Simulation summary

an isolated Au atom on a single MoS₂ layer was studied in r2SCAN+rVV10, where its minimum adatom–S distance at the TS of the lowest-barrier hop equals 2.60 Å, its height above the topmost atom of the clean surface at the saddle point of the lowest-barrier hop equals 2.02 Å, its net atomic charge from Bader analysis at the saddle of the easiest hop equals 0.03 e and its abs(μ_spin) on the adatom (Hirshfeld, easiest-hop saddle) equals 0.55 Bohr magnetons.
one Mo atom coadsorbed with 0.25 monolayer of S on Cu(100) was studied in r2SCAN+rVV10 (remark: the adatom is metastable, as it's lower once it enters or rearranges the surface; functionals disagree on its spin; the added element's arrangement is assumed), where its shortest distance to an S atom at the most stable adsorption site equals 2.44 Å, its Δz from the clean surface's topmost atom, at the most stable binding site equals 0.55 Å, its q_Bader at the most stable adsorption site equals 0.79 e and its adatom local spin magnetic moment, magnitude, by Hirshfeld analysis at the energetically most favorable site equals 3.10 Bohr magnetons.
Within r2SCAN+rVV10, the Si adatom on single-layer 1T-HfS₂ (remark: may depend on the cell and k-mesh) is found to have a shortest distance to an S atom at the most stable adsorption site of 2.34 Å, a Δz from the clean surface's topmost atom, at the most stable binding site of 1.20 Å, a q_Bader at the most stable adsorption site of 1.26 e and an adatom local spin magnetic moment, magnitude, by Hirshfeld analysis at the energetically most favorable site of 0.02 Bohr magnetons.
Within r2SCAN+rVV10, one Ru atom coadsorbed with 0.25 monolayer of S on Ir(111) (remark: functionals disagree on its spin; the added element's arrangement is assumed) is found to have a minimum adatom–S distance at the TS of the lowest-barrier hop of 2.16 Å, a height above the topmost atom of the clean surface at the saddle point of the lowest-barrier hop of 0.25 Å, a net atomic charge from Bader analysis at the saddle of the easiest hop of 0.43 e and an abs(μ_spin) on the adatom (Hirshfeld, easiest-hop saddle) of 1.59 Bohr magnetons.
a single Mo adatom on monolayer 1T-SnS2 was studied in r2SCAN+rVV10 (remark: may depend on the cell and k-mesh; functionals disagree on its spin), where its minimum adatom–S distance at the TS of the lowest-barrier hop equals 2.41 Å, its height above the topmost atom of the clean surface at the saddle point of the lowest-barrier hop equals 1.15 Å, its net atomic charge from Bader analysis at the saddle of the easiest hop equals 0.94 e and its abs(μ_spin) on the adatom (Hirshfeld, easiest-hop saddle) equals 3.66 Bohr magnetons.
Within PBEsol, one Cu atom coadsorbed with 0.25 monolayer of S on Rh(111) (remark: the added element's arrangement is assumed) is found to have a minimum adatom–S distance at the TS of the lowest-barrier hop of 2.17 Å, a height above the topmost atom of the clean surface at the saddle point of the lowest-barrier hop of 0.36 Å, a net atomic charge from Bader analysis at the saddle of the easiest hop of 0.35 e and an abs(μ_spin) on the adatom (Hirshfeld, easiest-hop saddle) of 0.00 Bohr magnetons.